wurtzite gallium(III) nitride (P6$_3$mc, No. 186), Ta interstitial, at the global minimum of its migration energy profile by PBEsol (remark: a rival form or path lies close; the supercell may bias an open shell's anisotropy; not checked against measurements) => lowest principal elastic dipole moment at charge +2 and E$_F$ = E$_v$ (positive sign: defect expands the lattice) 21.2 eV, intermediate principal component of the defect elastic dipole in charge state +2, Fermi energy at the valence-band maximum, positive for a defect that expands the host 28.3 eV, highest principal component of the elastic dipole tensor, P$_{max}$ (charge state +2, Fermi level at the valence band maximum, positive for expansion of the host) 30.8 eV
the reaction Si3H8* → SiH3SiHSiH3* + H* on Ru/Si-terminated CsCl-type RuSi(110) precovered with 1.2 dmbd per nm², 1.7 nm² cell, dmbd: 2,3-dimethylbutadiene by optB88-vdW//rev-vdW-DF2 (remark: not checked against measurements; an adsorbate has partly split; it may split as it lands; a bond is so stretched that an adsorbate may be little more than its pieces; an adsorbed state may be short-lived) => reaction energy at infinite separation of the adsorbed species 0.70 eV